Calculated properties

1. NiCu2Zn [P4/mmm]: DFT-PBE magnetization M 0.00 Bohr magnetons per atom
2. NaLaTe2 [P-3m1]: DFT-r2SCAN mass density 4.88 g/cm³, energy of cohesion 4.02 eV atom⁻¹